one Xe atom on free-standing graphene with a six-atom hole (one ring) by RPBE-D3(0) on r2SCAN+rVV10 geometries (remark: r2SCAN+rVV10 missed its lab check on the few such cases measured) => adsorption energy (in its physisorption well, negative if bound) -0.153 eV
monoclinic ZrO2 (P21/c), Sr on Zr's site next to Ta on Zr's site, charge -2, spin 1/2, about C1 symmetry, nucleus: O with 3 Zr at 2.07 to 2.36 Å and 1 Ta at 2.27 Å, 2.27 Å from the atom with the most spin by r2SCAN on HSE06 geometries => net spin on the atom (in its Voronoi cell) 0.035 electrons
3R-molybdenum(IV) sulfide (No. 160), Ce<sub>Mo</sub> defect by r2SCAN+rVV10 with HSE06 band edges (remark: not checked against measurements) => lowest stable charge -2 e
θ-Al2O3 (C2/m), interstitial Mn, in the lowest form on its migration path by HSE06 (remark: the supercell may bias an open shell's anisotropy; not checked against measurements) => lowest principal value of the elastic dipole (positive if it expands the crystal) (charge +2, Fermi level at the valence band top) 6.1 eV, middle principal value of the elastic dipole (positive if it expands the crystal) (charge +2, Fermi level at the valence band top) 21.2 eV, highest principal value of the elastic dipole (positive if it expands the crystal) (charge +2, Fermi level at the valence band top) 34.2 eV